DFT results

We ran LDA on N3NbTaTi in Cm, #8 and found that its average DOS within approximately ±0.2 eV of the Fermi level is 0.521 states/eV per atom, its isotropically averaged Drude plasma energy is 3.290 eV and its orientation-averaged ρλ product is 14.22 10⁻¹⁶ Ω m².
We ran TM on As2GaIn2Sb in P3m1, #156 (uniaxial [0001] strain of +1.6%, laterally clamped) (remark: doubtful: the cell isn't fully relaxed) and found that its average DOS within approximately ±0.2 eV of the Fermi level is 0.059 states/eV per atom, its E_strained − E_unstrained is 2.181 meV per atom and its applied uniaxial stress (σ > 0 for tension) is 1.647 GPa.